Calculated properties

1. WGeSi (Cmcm, no. 63), (010)-plane biaxial strain: -1%: DFT (PBE) (remark: doubtful) density of states within about 0.2 eV of the Fermi energy 0.184 states/eV per atom
2. TiWVC₂ (R3m, no. 160), (0001)-plane biaxial strain: +3.6%: r2SCAN meta-GGA density of states within about 0.2 eV of the Fermi energy 0.385 states/eV per atom, strain energy per atom 41.12 meV atom⁻¹, mean in-plane stress (negative in compression) 15.82 GPa
3. calcium digermanide (P6₃mc, no. 186), (0001) biaxial strain, ε_∥ = +3%, ε_⊥ = 0: DFT (PBEsol) density of states within about 0.2 eV of the Fermi energy 0.138 states/eV per atom, strain energy per atom 16.84 meV atom⁻¹, mean in-plane stress (negative in compression) 3.759 GPa
4. Mn₂FePtNi₄ (Pmm2, no. 25), (010)-plane biaxial strain: -1.5%: DFT (PBEsol) density of states within about 0.2 eV of the Fermi energy 1.175 states/eV per atom, spin polarization P close to the Fermi level 19.22 %, highest spin magnetic moment among all atomic sites 3.080 μ_B, strain energy per atom 4.484 meV atom⁻¹, mean in-plane stress (negative in compression) -4.400 GPa
5. TiGeCSi (P3m1): SCAN density of states within about 0.2 eV of the Fermi energy 0.108 states/eV per atom
6. Zr₃Ga₂ (P4/mbm, no. 127): DFT-LDA density of states within about 0.2 eV of the Fermi energy 1.118 states/eV per atom
7. CoNiGeSi (Pmm2), -3% biaxial strain in the (100) plane, other dimensions held: LAK (remark: doubtful: the average over energy may be far from the value at the Fermi level itself, and can even change the other way) density of states within about 0.2 eV of the Fermi energy 0.495 states/eV per atom
8. VSn₂S₆ (P3̄m1, no. 164): PBE+D3(BJ) density of states within about 0.2 eV of the Fermi energy 0.290 states/eV per atom, spin polarization P close to the Fermi level 85.69 %, highest spin magnetic moment among all atomic sites 1.177 μ_B
9. Cu₃Sn (P6₃/mmc, no. 194): DFT-LDA (remark: doubtful) density of states within about 0.2 eV of the Fermi energy 0.280 states/eV per atom
10. HfNbO₄ (P4̄m2, no. 115): DFT (PBE) density of states within about 0.2 eV of the Fermi energy 0.656 states/eV per atom
11. ReMoSTe₃ (P3m1, no. 156): rVV10 density of states within about 0.2 eV of the Fermi energy 0.680 states/eV per atom
12. beta-nickel monoaluminide, at the lattice parameters of RuAl: DFT (PBE) density of states within about 0.2 eV of the Fermi energy 0.483 states/eV per atom, highest spin magnetic moment among all atomic sites 0.000 μ_B
13. MnFe₃ (P4/mmm, no. 123): rSCAN density of states within about 0.2 eV of the Fermi energy 1.046 states/eV per atom, avg. Fermi velocity v_F 3.119 10⁵ m/s, spin polarization P close to the Fermi level -34.32 %, highest spin magnetic moment among all atomic sites 3.023 μ_B
14. Si₄GeC₃ (P4̄3m, no. 215), +2% axial strain in the [111] direction: DFT-LDA (remark: doubtful) density of states within about 0.2 eV of the Fermi energy 0.103 states/eV per atom
15. Al₃V₂As₃ (R32, no. 155), non-spin-polarized: MS2 density of states within about 0.2 eV of the Fermi energy 0.974 states/eV per atom
16. Ni₃AgCu₂Ge₂ (Pmm2, no. 25), at the lattice parameters of Ni₃AgCu₂Sn₂: revPBE density of states within about 0.2 eV of the Fermi energy 0.829 states/eV per atom